A lead-on-tin substitution in Ruddlesden-Popper Ba2SnO4 (space group No. 139) (sublattice concentration 1/5) was studied in DFT-HSE06, where its calculated largest gap near E_F equals 3.858 eV and its calculated electronic gap between occupied and empty levels equals 3.858 eV.